Simulation summary

r2SCAN run on PaCu4Al2 (I4/mmm) finished: V/N = 14.7 Å³/atom
r²SCAN+rVV10 run on orthorhombic SbTe3 (Pmmm) finished: V/N = 31.4 Å³/atom
r2SCAN run on monoclinic NaNp2F7 (C2/m) finished: V/N = 16.0 Å³/atom
r2SCAN run on tetragonal WFe3Si2 (P4/mmm) finished: V/N = 11.2 Å³/atom
r2SCAN run on tetragonal PrIrIn5 (P4/mmm) finished: V/N = 23.8 Å³/atom
r2SCAN run on orthorhombic BaAg5Al2 (Immm) finished: V/N = 21.7 Å³/atom
r²SCAN+U run on tetragonal dirubidium manganese tetrafluoride (Rb2MnF4) (I4/mmm) finished: V/N = 17.8 Å³/atom
r²SCAN+rVV10 run on monoclinic Ba4AgAuI2 (P2/m) finished: V/N = 41.4 Å³/atom